Calculated properties

Crystal & Case & Method & Remark & Result \\
\hline
interstitial Cl in amorphous In-Ga-Zn-O with an In:Ga:Zn atomic ratio of 4:2:3 & charge -1, as a chloride ion, with Cl bonded to Zn at 2.39 Å, In at 2.78 Å, In at 2.82 Å & r2SCAN & a learned potential made the glass & maximum harmonic wavenumber ν̃_max of the defect atoms, host held fixed 234 1/cm; net atomic charge of that Cl from Bader analysis -0.68 e \\
one added water molecule (whole or as two hydroxyls) in amorphous In-Ga-Zn oxide (In:Ga:Zn = 1:2:1) & charge 0, as two hydroxyls, with O bonded to Ga at 1.88 Å, Ga at 1.90 Å, and O bonded to Ga at 1.98 Å, Ga at 2.00 Å & r2SCAN & a learned potential made the glass & maximum harmonic wavenumber ν̃_max of the defect atoms, host held fixed 3717 1/cm; mean atoms-in-molecules (AIM) charge of that oxygen -1.29 e \\
fluorine interstitial in low-density a-InGaZnO4 with a density of 4.75 g cm⁻³ & q = -1, fluoride, d(F–Zn) = 1.95 Å, d(F–In) = 2.25 Å & r2SCAN & a learned potential made the glass & maximum harmonic wavenumber ν̃_max of the defect atoms, host held fixed 376 1/cm; net atomic charge of that F from Bader analysis -0.78 e \\
one added water molecule (whole or as two hydroxyls) in amorphous In-Ga oxide (In:Ga = 1:2) & charge 0, as two hydroxyls, with O bonded to Ga at 1.85 Å, Ga at 2.02 Å, and O bonded to Ga at 1.84 Å, Ga at 1.87 Å & r2SCAN & a learned potential made the glass & maximum harmonic wavenumber ν̃_max of the defect atoms, host held fixed 3238 1/cm; mean atoms-in-molecules (AIM) charge of that oxygen -1.31 e \\
substitutional Cl at the O site in a-InGaZnO with In:Ga:Zn = 2:1:2 & charge +1, as a chloride ion, with Cl bonded to Zn at 2.43 Å, In at 2.63 Å, In at 2.80 Å & r2SCAN & a learned potential made the glass & maximum harmonic wavenumber ν̃_max of the defect atoms, host held fixed 224 1/cm; net atomic charge of that Cl from Bader analysis -0.65 e \\
F on O's site in amorphous In-Ga-Zn oxide (In:Ga:Zn = 3:2:1) & charge -1, as a fluoride ion, with two electrons trapped near it, with F bonded to Zn at 2.12 Å, In at 2.14 Å & r2SCAN & a learned potential made the glass & maximum harmonic wavenumber ν̃_max of the defect atoms, host held fixed 358 1/cm; net atomic charge of that F from Bader analysis -0.81 e \\
water molecule taken up intact or as two OH groups by an amorphous oxide of indium, gallium and zinc in the atomic ratio 10:1:1 & charge 0, as two hydroxyls, with O bonded to In at 2.15 Å, In at 2.17 Å, and O bonded to In at 2.22 Å, In at 2.23 Å, In at 2.25 Å & r2SCAN & a learned potential made the glass & maximum harmonic wavenumber ν̃_max of the defect atoms, host held fixed 3290 1/cm; mean atoms-in-molecules (AIM) charge of that oxygen -1.32 e \\
one F atom replacing one O atom in amorphous In-Zn oxide (In:Zn atomic ratio 1:1) & defect charge +1, fluoride anion with one Zn–F bond of 2.09 Å and two In–F bonds of 2.27 and 2.28 Å & r2SCAN & a learned potential made the glass & maximum harmonic wavenumber ν̃_max of the defect atoms, host held fixed 319 1/cm; net atomic charge of that F from Bader analysis -0.81 e \\
F_i in a-In-Ga-O (In:Ga = 1:5) & charge state -1, F⁻ ion bound to Ga (1.98 Å) and Ga (2.01 Å) & r2SCAN & a learned potential made the glass & maximum harmonic wavenumber ν̃_max of the defect atoms, host held fixed 380 1/cm; net atomic charge of that F from Bader analysis -0.80 e \\
one N atom replacing one O atom in amorphous In-Zn oxide (In:Zn atomic ratio 1:2) & charge -1, as a nitride ion, with N bonded to Zn at 1.94 Å, Zn at 1.97 Å, In at 2.07 Å, In at 2.08 Å & r2SCAN & a learned potential made the glass & maximum harmonic wavenumber ν̃_max of the defect atoms, host held fixed 650 1/cm; net atomic charge of that N from Bader analysis -1.49 e \\
one Cl atom replacing one O atom in amorphous In-Ga oxide (In:Ga atomic ratio 2:1) & charge -1, as a chloride ion, with two electrons trapped near it, with Cl bonded to In at 2.46 Å, In at 2.52 Å, In at 2.64 Å, In at 2.98 Å & r2SCAN & a learned potential made the glass & maximum harmonic wavenumber ν̃_max of the defect atoms, host held fixed 320 1/cm; net atomic charge of that Cl from Bader analysis -0.66 e \\
Cl on O's site in amorphous In-Ga-Zn oxide (In:Ga:Zn = 2:1:1) & charge -1, as a chloride ion, with two electrons trapped near it, with Cl bonded to Ga at 2.28 Å, Zn at 2.45 Å, In at 2.73 Å, Zn at 2.80 Å & r2SCAN & a learned potential made the glass; in a larger cell the conduction band may take its electrons & maximum harmonic wavenumber ν̃_max of the defect atoms, host held fixed 308 1/cm; net atomic charge of that Cl from Bader analysis -0.64 e \\
interstitial F in amorphous In-Ga-Zn-O with an In:Ga:Zn atomic ratio of 4:1:1 & charge state -1, F⁻ ion bound to In (2.11 Å) and In (2.18 Å) & r2SCAN & a learned potential made the glass & maximum harmonic wavenumber ν̃_max of the defect atoms, host held fixed 447 1/cm; net atomic charge of that F from Bader analysis -0.81 e \\
substitutional N at the O site in a-InGaZnO with In:Ga:Zn = 2:3:1 & charge q = -1, nitride species, bond distances in Å: N-Ga 1.94, N-In 2.08, N-In 2.15, N-In 2.18 & r2SCAN & a learned potential made the glass & maximum harmonic wavenumber ν̃_max of the defect atoms, host held fixed 738 1/cm; net atomic charge of that N from Bader analysis -1.57 e \\
one Cl atom replacing one O atom in amorphous In-Zn oxide (In:Zn atomic ratio 2:1) & charge -1, as a chloride ion, with two electrons trapped near it, with Cl bonded to In at 2.61 Å, Zn at 2.63 Å, In at 2.67 Å, In at 2.77 Å & r2SCAN & a learned potential made the glass; in a larger cell the conduction band may take its electrons & maximum harmonic wavenumber ν̃_max of the defect atoms, host held fixed 243 1/cm; net atomic charge of that Cl from Bader analysis -0.69 e \\
interstitial O in amorphous In-Ga oxide (In:Ga = 1:1) & charge -2, as an oxide ion, with O bonded to Ga at 2.09 Å, In at 2.16 Å, In at 2.23 Å, In at 2.41 Å & r2SCAN & a learned potential made the glass & maximum harmonic wavenumber ν̃_max of the defect atoms, host held fixed 486 1/cm; net atomic charge of that O from Bader analysis -1.29 e \\